At the r2SCAN+U level, barium indium neptunium bromide (BaInNpBr$_6$) (space group P$\bar{3}$1c) shows a formation energy of -1.83 eV per atom.
According to r2SCAN+U, francium lithium cerium bromide (Fr$_2$LiCeBr$_6$) (space group Fm$\bar{3}$m) has a formation energy of -2.09 eV per atom.
At the r2SCAN meta-GGA level, Sr2YRuO6 (space group Fm-3m) shows a formation energy of -2.69 eV per atom.
According to r2SCAN meta-GGA, thallium magnesium mercury fluoride (Tl$_3$MgHg$_2$F$_9$) (space group P$\bar{3}$m1) has a formation energy of -2.17 eV per atom.
At the r2SCAN meta-GGA level, Y$_2$Co$_{15}$Al$_2$ intermetallic (space group R$\bar{3}$m) shows a formation energy of -0.13 eV per atom.
According to r2SCAN+rVV10, cesium cerium silver selenide (CsCeAgSe$_3$) (space group P2$_1$/m) has a formation energy of -1.42 eV per atom.
At the r2SCAN meta-GGA level, HfTi3N4 (space group Pm-3m) shows a formation energy of -1.90 eV per atom.
According to r2SCAN meta-GGA, CuSeF (space group P2/m) has a formation energy of -0.89 eV per atom.
According to r2SCAN meta-GGA, Y$_2$ZrRu intermetallic (space group Imm2) has a formation energy of -0.24 eV per atom.
According to r2SCAN+U, rubidium bismuth copper fluoride (RbBiCu$_2$F$_8$) (space group I422) has a formation energy of -2.32 eV per atom.
According to r2SCAN meta-GGA, PdZn intermetallic (space group C2/m) has a formation energy of -0.53 eV per atom.
At the r2SCAN+rVV10 level, uranium hafnium sulfide (U$_2$HfS$_6$) (space group C2/m) shows a formation energy of -1.70 eV per atom.
According to r2SCAN+rVV10, Hg$_2$C$_2$S$_3$I$_4$ (space group P2$_1$/c) has a formation energy of -0.04 eV per atom.
At the r2SCAN meta-GGA level, Ni$_{12}$GeB$_5$ (space group Immm) shows a formation energy of -0.25 eV per atom.
According to r2SCAN meta-GGA, calcium cobalt nickel boride (CaCoNiB$_2$) (space group I$\bar{4}$m2) has a formation energy of -0.33 eV per atom.
According to r2SCAN meta-GGA, CaAg$_4$ intermetallic (space group I4/m) has a formation energy of -0.15 eV per atom.
At the r2SCAN meta-GGA level, Ce3Be2Si4 (space group C2/m) shows a formation energy of -0.69 eV per atom.
At the r2SCAN+rVV10 level, Na2TlNp3Te6 (space group C2/m) shows a formation energy of -1.22 eV per atom.
According to r2SCAN meta-GGA, cesium thallium cerium fluoride (CsTlCeF$_6$) (space group P312) has a formation energy of -3.31 eV per atom.
According to r2SCAN+U+rVV10, rubidium copper protactinium chloride (Rb$_2$Cu$_3$PaCl$_{12}$) (space group C2/m) has a formation energy of -1.51 eV per atom.
At the r2SCAN meta-GGA level, Y2Ni4AlSi3 (space group P-4m2) shows a formation energy of -0.83 eV per atom.
According to r2SCAN meta-GGA, zirconium tantalum carbide (Zr$_2$TaC$_3$) (space group I4/mmm) has a formation energy of -0.91 eV per atom.
At the r2SCAN meta-GGA level, strontium iridium tantalum oxide (Sr$_2$IrTaO$_6$) (space group C2/m) shows a formation energy of -2.68 eV per atom.
At the r2SCAN meta-GGA level, Sc$_6$Mg$_2$Fe intermetallic (space group Amm2) shows a formation energy of 0.05 eV per atom.
At the r2SCAN meta-GGA level, Ca2Pd3Si5 (space group Ibam) shows a formation energy of -0.68 eV per atom.
According to r2SCAN+rVV10, La12Co5Ru (space group C2/m) has a formation energy of 0.03 eV per atom.
At the r2SCAN meta-GGA level, V$_3$Fe$_5$ intermetallic (space group Im$\bar{3}$m) shows a formation energy of -0.06 eV per atom.
According to r2SCAN meta-GGA, Ca$_4$ScSn$_3$ intermetallic (space group I4/mcm) has a formation energy of -0.78 eV per atom.
According to r2SCAN meta-GGA, Ni$_3$Al$_7$ intermetallic (space group Im$\bar{3}$m) has a formation energy of -0.45 eV per atom.
According to r2SCAN+rVV10, nickel cobalt selenide (NiCoSe$_2$) (space group P$\bar{4}$m2) has a formation energy of -0.26 eV per atom.
According to r2SCAN+rVV10, RbUTe$_2$Cl (space group P2$_1$/m) has a formation energy of -1.46 eV per atom.
According to r2SCAN+rVV10, rubidium thallium mercury bromide (RbTlHgBr$_4$) (space group P2$_1$/m) has a formation energy of -1.07 eV per atom.